First-principles data

At the LAK on r2SCAN geometries level, a Zn atom (bonded to 4 O; 2.75 Å from the defect) at an O vacancy (charge +2; the missing O was bonded to 3 In and 1 Zn; nearest metals Zn at 2.0 Å, In at 2.2 Å, In at 2.6 Å, Zn at 2.8 Å and In at 3.2 Å) in amorphous In-Ga-Zn oxide (In:Ga:Zn = 2:1:2) (remark: such values missed their lab check; a learned potential made the glass) shows a QCC C_Q for Zn-67 of -26.8 MHz.
At the HSE06 on r2SCAN geometries level, a Zn atom (bonded to 5 O; 3.31 Å from the defect) at an O vacancy holding one H (charge -1; as H on metal; the missing O was bonded to 1 In, 1 Ga and 1 Zn; nearest metals Zn at 1.5 Å, In at 2.1 Å, Ga at 2.5 Å, Zn at 3.3 Å and Zn at 3.4 Å) in amorphous phase of In-Ga-Zn-O with 5:1:3 cation stoichiometry (remark: such values missed their lab check; a learned potential made the glass; it may ionize in a larger cell; metals trap two of the electrons, and in HSE06 such forms are almost never as stable as charge +1) shows a QCC C_Q for Zn-67 of 18.6 MHz.
At the HSE06 on r2SCAN geometries level, a Zn atom (neighbours O at 1.93, 1.94 and 2.18 Å; H at 1.61 Å; nearest metal Ga at 2.93 Å; 1.61 Å from the defect) at two interstitial H from a split H2 (charge 0; as one H on metal and a hydroxyl; the metals nearest to either H are Zn at 1.6 Å, Zn at 2.5 Å, In at 2.6 Å, In at 2.6 Å and In at 2.8 Å) in amorphous phase of In-Ga-Zn-O with 1:1:2 cation stoichiometry (remark: such values missed their lab check; a learned potential made the glass) shows a QCC C_Q for Zn-67 of 29.8 MHz and an EFG asymmetry parameter η of 0.27.
According to LAK on r2SCAN geometries, a Zn atom (bonded to 4 O; 3.35 Å from the defect) at interstitial H (charge -1; as a hydroxyl; nearest metals Ga at 2.5 Å, Ga at 2.6 Å, Zn at 2.6 Å, Zn at 2.9 Å and Zn at 3.4 Å) in non-crystalline Ga-Zn oxide of metal composition Ga:Zn = 1:1 (remark: such values missed their lab check; a learned potential made the glass; metals trap two of the electrons; includes a lasting rearrangement of the glass) has a QCC C_Q for Zn-67 of -10.1 MHz.